According to RPBE, Cu diffusion along the Σ5 (001) twist GB in fcc Rh (remark: the same calculation in r2SCAN missed its lab check; may depend on the cell's width) has an Em of the Cu interstitial/interstitialcy along [310] of 0.61 eV and an Em of the Cu interstitial/interstitialcy along [-130] of 0.61 eV.
At the DFT-PBEsol level, Cu diffusion along the symmetrical [1-10] tilt boundary (Σ = 3, (112) boundary plane) in face-centred cubic Ir (remark: the same calculation in r2SCAN missed its lab check; may depend on the cell's width) shows an Em of the Cu interstitial/interstitialcy along [11-1] of 2.62 eV.